Computed values

Task: estimate the r2SCAN+rVV10 result for Ag2PdBr2Cl2 [Cmce].
Answer: electron DOS effective mass 3.7 m0, effective density of states in the conduction band at 300 K 1.8e+20 cm⁻³, energy separation between the two lowest conduction bands 0.00 eV, hole effective mass 0.91 m0, effective hole mass for density of states calculations 2.0 m0 and N_V (300 K) 7.3e+19 cm⁻³

Q: What does r2SCAN+rVV10 give for Rb₂UPu₂S₆ [No. 12]?
A: The electron DOS effective mass is 7.8 m0, the effective density of states in the conduction band at 300 K is 5.5e+20 cm⁻³, the ΔE to next CB (same spin) is 0.00 eV, the hole effective mass is 7.6 m0, the effective hole mass for density of states calculations is 13 m0 and the N_V (300 K) is 1.1e+21 cm⁻³.